First-principles data

DFT-PBEsol run on LiTiV2O6 (Cm, #8), (100) plane strained biaxially by -0.8% finished: maximum local spin moment = 1.404 μ_B, strain energy per atom = -0.146 meV atom⁻¹, mean biaxial stress (tension positive) = 0.161 GPa
DFT-PBEsol run on Cs2MnF6 (Fm-3m, #225), same cell size and shape as Rb2MnF6 finished: maximum local spin moment = 2.675 μ_B
WC run on AgCrP2Se6, sheet, +3.6% uniaxial strain in its plane, at right angles to a shortest lattice vector finished: maximum local spin moment = 2.748 μ_B
DFT-HSE06 run on ScVBr6 (P-31m, #162), +2% [1-100] uniaxial strain, lateral dimensions fixed finished: maximum local spin moment = 1.835 μ_B
HSE03 run on VO2 (I4/m, #87), pressure: 5 GPa finished: maximum local spin moment = 0.786 μ_B
DFT-r2SCAN run on Ni7ZnO8 (Amm2) finished: maximum local spin moment = 1.660 μ_B
HSEsol run on MoZr2Se6 (C2/m, #12) (remark: not the ground state) finished: maximum local spin moment = 1.547 μ_B
HSE06@PBE run on KMoAl2F6 (Fm-3m), on the lattice of KMoTl2F6 finished: maximum local spin moment = 2.436 μ_B
WC run on Mn2SnS4 (Cmmm) finished: maximum local spin moment = 4.248 μ_B
PBE+U run on NaYFe6O8 (R-3, #148) finished: maximum local spin moment = 3.730 μ_B
DFT-r2SCAN run on Sr3Re2FeO9 (P6_3mc, #186) finished: maximum local spin moment = 3.850 μ_B
DFT-PBE run on NbTi3O8 (C2/m), -2.4% uniaxial strain along [100] finished: maximum local spin moment = 0.116 μ_B, strain energy per atom = 2.669 meV atom⁻¹, σ (uniaxial, tension positive) = -3.175 GPa